Calculated properties

Calculations on TlIn2NpI6 [#146] with r²SCAN+U yield a 6s-projected electron count per Tl site in the occupied bands of 2.0, an occupied Tl 6s band centre relative to the VBM of -4.65 eV, a 6p-projected electron count per Tl site in the occupied bands of 0.9, a 5s-projected electron count per In site in the occupied bands of 2.0, an occupied In 5s band centre relative to the VBM of -2.79 eV and a 5p-projected electron count per In site in the occupied bands of 0.9.
Calculations on Sc3MgN [#12] with r²SCAN yield a 3d-projected electron count per Sc site in the occupied bands of 1.8, an occupied Sc 3d band center relative to the Fermi level of -1.57 eV, a 2p-projected electron count per N site in the occupied bands of 4.2 and an occupied N 2p band center relative to the Fermi level of -4.32 eV.
With r²SCAN, we obtain for SmAgS2 [#96] a 4d-projected electron count per Ag site in the occupied bands of 9.8, an occupied Ag 4d band centre relative to the VBM of -3.42 eV, a 5d-projected electron count per Sm site in the occupied bands of 1.8, a 3p-projected electron count per S site in the occupied bands of 4.8 and an occupied S 3p band centre relative to the VBM of -2.69 eV.
Calculations on Ca5ScZn6 [#65] with r²SCAN yield a 3d-projected electron count per Sc site in the occupied bands of 2.3, an occupied Sc 3d band center relative to the Fermi level of -1.28 eV, a 3d-projected electron count per Zn site in the occupied bands of 10 and an occupied Zn 3d band center relative to the Fermi level of -7.18 eV.
Calculations on Mg3In6Sn2 [#1] with r²SCAN yield a 5s-projected electron count per In site in the occupied bands of 1.4, an occupied In 5s band center relative to the Fermi level of -4.92 eV, a 5p-projected electron count per In site in the occupied bands of 2.1, an occupied In 5p band center relative to the Fermi level of -3.13 eV, a 5s-projected electron count per Sn site in the occupied bands of 1.6 and an occupied Sn 5s band center relative to the Fermi level of -6.85 eV.
With r²SCAN+rVV10, we obtain for TlBaNbSe4 [P21/m] a 6s-projected electron count per Tl site in the occupied bands of 1.9, an occupied Tl 6s band centre relative to the VBM of -3.99 eV, a 6p-projected electron count per Tl site in the occupied bands of 0.9, a 5p-projected electron count per Ba site in the occupied bands of 6.0, an occupied Ba 5p band centre relative to the VBM of -12.34 eV and a 4d-projected electron count per Nb site in the occupied bands of 4.0.
With r²SCAN, we obtain for La6Pt2In [#12] a 5d-projected electron count per La site in the occupied bands of 2.3, an occupied La 5d band center relative to the Fermi level of -1.62 eV, a 4f-projected electron count per La site in the occupied bands of 0.2, an occupied La 4f band center relative to the Fermi level of -1.47 eV, a 5d-projected electron count per Pt site in the occupied bands of 8.8 and an occupied Pt 5d band center relative to the Fermi level of -3.54 eV.
With r²SCAN, we obtain for La9Ru4In5 [#139] a 5s-projected electron count per In site in the occupied bands of 1.2, an occupied In 5s band center relative to the Fermi level of -5.57 eV, a 5p-projected electron count per In site in the occupied bands of 2.0 and an occupied In 5p band center relative to the Fermi level of -1.60 eV.
Calculations on CaCe2Te4 [#122] with r²SCAN+rVV10 yield a 5d-projected electron count per Ce site in the occupied bands of 1.9, a 4f-projected electron count per Ce site in the occupied bands of 1.2, an occupied Ce 4f band centre relative to the VBM of -0.13 eV, a 5s-projected electron count per Te site in the occupied bands of 1.7, an occupied Te 5s band centre relative to the VBM of -10.73 eV and a 5p-projected electron count per Te site in the occupied bands of 4.7.
Calculations on NbNiRhPt [I-4m2] with r²SCAN yield a 5d-projected electron count per Pt site in the occupied bands of 8.8 and an occupied Pt 5d band center relative to the Fermi level of -4.08 eV.
With r²SCAN, we obtain for BaPaTaO6 [#163] a 5d-projected electron count per Ta site in the occupied bands of 2.3, an occupied Ta 5d band centre relative to the VBM of -3.24 eV, a 2p-projected electron count per O site in the occupied bands of 4.8 and an occupied O 2p band centre relative to the VBM of -1.89 eV.
Calculations on BaCu6Ge2 [#123] with r²SCAN yield a 5p-projected electron count per Ba site in the occupied bands of 6.0, an occupied Ba 5p band center relative to the Fermi level of -13.65 eV, a 3d-projected electron count per Cu site in the occupied bands of 9.8, an occupied Cu 3d band center relative to the Fermi level of -3.04 eV, a 4s-projected electron count per Ge site in the occupied bands of 1.7 and an occupied Ge 4s band center relative to the Fermi level of -8.43 eV.
With r²SCAN+U, we obtain for Tl2UF7 [#15] a 6s-projected electron count per Tl site in the occupied bands of 1.9, an occupied Tl 6s band centre relative to the VBM of -2.11 eV, a 6p-projected electron count per Tl site in the occupied bands of 0.4, an occupied Tl 6p band centre relative to the VBM of -3.58 eV, a 6d-projected electron count per U site in the occupied bands of 1.3 and an occupied U 6d band centre relative to the VBM of -4.69 eV.
With r²SCAN, we obtain for Sm2Zr2O7 [Fd-3m] a 5d-projected electron count per Sm site in the occupied bands of 1.1, an occupied Sm 5d band centre relative to the VBM of -2.45 eV, a 4d-projected electron count per Zr site in the occupied bands of 1.7, an occupied Zr 4d band centre relative to the VBM of -2.93 eV, a 2p-projected electron count per O site in the occupied bands of 4.9 and an occupied O 2p band centre relative to the VBM of -1.82 eV.
With r²SCAN, we obtain for Cu2NiGe [#139] a 4p-projected electron count per Ge site in the occupied bands of 3.2 and an occupied Ge 4p band center relative to the Fermi level of -4.61 eV.
Calculations on Y2Pt4Ga3Ge [#115] with r²SCAN yield a 4p-projected electron count per Ga site in the occupied bands of 2.3, an occupied Ga 4p band center relative to the Fermi level of -3.71 eV, a 4s-projected electron count per Ge site in the occupied bands of 1.3, an occupied Ge 4s band center relative to the Fermi level of -9.45 eV, a 4p-projected electron count per Ge site in the occupied bands of 2.9 and an occupied Ge 4p band center relative to the Fermi level of -4.07 eV.